| Formula | Space group | Method | Calculated direct gap E_g^dir [eV] | D_calc [g/cm^3] |
|---|---|---|---|---|
| SrAgAsO4 | Pnma | HSE06 hybrid DFT | 3.74 | 5.18 |